Calculated properties

P42/nmc tetragonal ZrO₂, La on 6.25% of cation sites, compensating O vacancies on 1.56% of O sites, clamped to the polar phase's (111) plane at +3% biaxial strain, in its own lowest orientation, one quasi-random Zr30La2O63 cell / LDA (remark: the same calculation in r2SCAN+rVV10 missed its lab check; the tetragonal cell is distorted, and is tetragonal only on average; linear only in small fields) / mean static permittivity (at fixed strain) 40.0 / static permittivity normal to the film (at fixed strain, with its fourfold axis at about 55° to the film's normal) 24.0 / lowest principal static permittivity (at fixed strain) 21.5 / middle principal static permittivity (at fixed strain) 29.5 / highest principal static permittivity (at fixed strain) 69.1
the gas-phase dissociative electron attachment e⁻ + SiH2(NMe2) → SiH(NMe2)⁻ + H / PBE0-D3(BJ)//ωB97X-D3(BJ) (remark: not checked against measurements) / thermochemical threshold energy at 0 K 2.03 eV